{"formula": "rhombohedral MgBiO3", "sg": "R-3", "case": "-1% biaxial strain in the (10-10) plane", "xc": "r²SCAN", "remark": "without LO-TO splitting", "highest optical phonon frequency at Γ [cm^-1]": 602}
{"formula": "cubic InNiSn", "sg": "F-43m", "xc": "HSEsol", "remark": "without LO-TO splitting", "highest optical phonon frequency at Γ [cm^-1]": 188}
{"formula": "monoclinic Ca2Si3", "sg": "C2/m", "xc": "GGA-PBEsol", "remark": "without LO-TO splitting", "highest optical phonon frequency at Γ [cm^-1]": 399}
{"formula": "orthorhombic Cd6S5Se", "sg": "C222", "xc": "LMBJ", "calculated minimum vertical band gap [eV]": 2.501}
{"formula": "Sr4Ti3O10", "sg": "I4/mmm", "case": "-1% biaxial strain in the (001) plane", "xc": "r2SCAN+D3(BJ)", "static ε_r": 88.1, "experimental value": "unstrained Sr4Ti3O10 (I4/mmm): static permittivity = 76 (ceramic, microwave frequency)"}
{"formula": "orthorhombic Mg2LaScMn4Al2", "sg": "C222", "xc": "GGA-PBEsol", "calculated E_g [eV]": 0.00}
{"formula": "cubic CuSnBi", "sg": "F-43m", "xc": "HSE", "wavenumber of the lowest-lying optical phonon at the Brillouin zone centre (negative if imaginary) [cm^-1]": 61.31}
{"formula": "chalcopyrite AgGaS2", "sg": "I-42d", "xc": "SOGGA", "calculated minimum vertical band gap [eV]": 0.998, "experimental value": "band gap = 2.64 eV (chalcopyrite, 298 K, direct)"}
{"formula": "In2Al2GaN4As", "sg": "Imm2", "xc": "HSE", "remark": "doubtful: it includes the strain energy of another functional's geometry", "E_f [eV per atom]": -0.44}
{"formula": "rhombohedral Ge4SnSSe4", "sg": "R3m", "xc": "GGA-PBEsol", "remark": "doubtful: it relaxed to a cell whose proportions differ from the given one's by over 8%", "wavenumber of the lowest-lying optical phonon at the Brillouin zone centre (negative if imaginary) [cm^-1]": 45.77}
{"formula": "cubic La3ZrO", "sg": "Pm-3m", "xc": "SevenNet-l3i5 (machine-learned potential)", "bulk elastic modulus [GPa]": 62}
{"formula": "SrAgLiGe2", "sg": "I-4m2", "xc": "GGA-PBEsol", "E_f [eV per atom]": -0.46}